{"compound": "cobalt nickel silicide (CoNiSi4)", "space_group": "C2/m, monoclinic", "system": "+2% equibiaxial strain in (001)", "method": "SevenNet-l3i5 (machine-learned potential)", "energy difference ΔE with respect to the unstrained lattice [meV per atom]": 4.681, "average in-plane normal stress (+ tensile, − compressive) [GPa]": 2.908}
{"compound": "NiAs-type platinum monobismuthide", "method": "PBEsol", "E_f [eV atom⁻¹]": -0.26}
{"compound": "SnPO3", "space_group": "C2/m, monoclinic", "method": "rev-vdW-DF2", "E_f [eV atom⁻¹]": -1.71}
{"compound": "antifluorite lithium oxide", "system": "+3.6% biaxial (110) strain at constant perpendicular cell length", "method": "PBEsol", "average nearest-neighbor distance ⟨d_NN⟩ [Å]": 2.009, "distance from oxygen to the closest atom in its first coordination shell [Å]": 2.009, "distance from oxygen to the furthest atom in its first coordination sphere [Å]": 2.058}